Computed values

Ni3Cu4Al5 (space group Cmm2) was studied in GGA-PBEsol, where its calculated VBM–CBM gap equals 0.0 eV.